Simulation summary

Compound, Symmetry, Theory, Shear modulus [GPa], Young's modulus [GPa]
Zr7Ta8ZnC16, #2, DFT (r2SCAN), 199, 481
Sc2CuAl3, #194, DFT (r2SCAN), 75, 181
SrCu2S2, #141, DFT (r2SCAN), 17, 46
ordered CdTe0.25Se0.75, #215, r2SCAN+rVV10, 14, 39
CeNi2Ga, #62, r2SCAN+rVV10, 35, 96
Ba4LaAu7F32, #1, DFT (r2SCAN), 9, 25
WMo2, #69, DFT (r2SCAN), 139, 359
Cs2Zr3Te6, #12, DFT (r2SCAN), 16, 41
La4Pd3Cu, #25, DFT (r2SCAN), 14, 39
Sc5Si2Sb2, #64, DFT (r2SCAN), 48, 119
Ca12Be17O29, #216, DFT (r2SCAN), 66, 166
ordered Ag2InBSe0.125S3.875, #1, DFT (r2SCAN), 18, 49
tetradymite-type Sb2Te2Se, -, r2SCAN+D4, 18, 45
CsAg2In, Pmmn, DFT (r2SCAN), 8, 22
GaV2O4, #141, r2SCAN+U, 73, 195
AuIn17Se27, #1, r2SCAN+rVV10, 14, 36
ordered Zr1.5Ti0.5C, #160, DFT (r2SCAN), 69, 174
Y2TiN3, #139, DFT (r2SCAN), 137, 328
Ti63Bi, Fmm2, DFT (PBEsol), 44, 117
Sc5S2, C2/c, r2SCAN+rVV10, 23, 62
CdSO3, #14, DFT (r2SCAN), 19, 49
Nb2In, I4/mmm, DFT (r2SCAN), 72, 184
ErAsSe, #62, DFT (r2SCAN), 56, 136
Ti2MoCu, #123, DFT (r2SCAN), 40, 111
CdGa2SnO6, #146, DFT (r2SCAN), 72, 189
ScAlCO, #186, r2SCAN+rVV10, 128, 314
VNi4Pt4, I4/mmm, DFT (r2SCAN), 104, 272
Mn4FeGe, #8, DFT (r2SCAN), 49, 125
Mn2FePb3, #65, DFT (r2SCAN), 31, 78
Sb4Te2Se, #166, r2SCAN+rVV10, 20, 51
Zr15ReO32, P1, DFT (r2SCAN), 91, 239
HfW15B16, #5, DFT (r2SCAN), 205, 514